DFT results

According to optB88-vdW//rev-vdW-DF2, the reaction MoCp(CO)2(NO)(g) + 3 O2(g) → Mo(s) + 3 CO2(g) + HCN(g) + 3 CO(g) + 2 H2(g) (remark: this method missed its lab check, putting depositions too far uphill) has an electronic reaction energy of -9.12 eV, a reaction free energy with each gas at 1 bar (200 °C) of -12.90 eV, a reaction free energy with each gas at 1 bar (300 °C) of -13.58 eV and a reaction free energy with each gas at 1 bar (400 °C) of -14.26 eV.
At the B2GP-PLYP-D3(BJ)//ωB97X-D3(BJ) level, gaseous NH2F (name: fluoroamine) shows a vertical ionization energy of 11.49 eV.
At the B2GP-PLYP-D3(BJ)//ωB97X-D3(BJ) level, the gas-phase ion-pair formation e⁻ + YCl2(NHMe) → YCl(NHMe)⁺ + Cl⁻ + e⁻ (remark: not checked against measurements) shows a thermochemical threshold energy at 0 K of 7.76 eV.
At the DFT-PBEsol level, the polar o-phase of HfO2 (Pca2₁) ((001) film at +3% in-plane biaxial strain, single-domain switching, cross-plane oxygen motion through Pbcm) (remark: not checked against measurements) shows a switching barrier of 173.5 meV per formula unit and a spontaneous polarization (half the charge switched along c) of 73.0 μC/cm².
According to ωB97M-V without VV10//ωB97X-D3(BJ), gaseous NHCl (name: chlorohydridonitrogen) has a dipole moment of 1.43 D.
According to rev-vdW-DF2, a parallel bilayer of HfS2 on GaS midway between AbbA BcA and AbbA CaB stacking (site letters run upward, cations lowercase and anions uppercase, layers constrained to equal in-plane lattice constants) (remark: not checked against measurements; sensitive to the choice of valence shells) has an energy relative to AbbA BcA stacking of 18.13 meV per unit cell and an interlayer spacing between the facing atomic planes of 3.161 Å.
According to RPBE//rev-vdW-DF2, the decomposition of surface-bound CHNH to surface-bound CNH and hydrogen adatom on Co(0001) (remark: not checked against measurements) has a reaction energy (each species adsorbed separately) of -0.10 eV.
At the HSE06 ΔSCF level, a Si atom (bonded to 2 O at 1.62 to 1.63 Å and 2 Si at 2.40 to 2.43 Å; 1.4 Å from the defect's centre; 0.1 Å into the amorphous SiO2 from the interface) at an O vacancy (charge 0; 1.4 Å into the amorphous SiO2 from the interface) in a stack of SiO2 on Si(001) (remark: atoms' shifts narrowly missed their lab check; one small model of the interface; the frozen core made Si's shifts 12% too large in test molecules; includes this model's interface dipole) shows a core-level Si 2p binding-energy shift (relative to the mean line inside the Si without the defect) of 1.86 eV.